Calculated properties

tetragonal MgScTi4Ni6 intermetallic [I4/mmm, #139] / OFR2 (remark: doubtful: it includes the strain energy of another functional's geometry) / mixing energy relative to ScTi2Ni3 and MgTi2Ni3 in the P4/mmm structure -4.872 meV/atom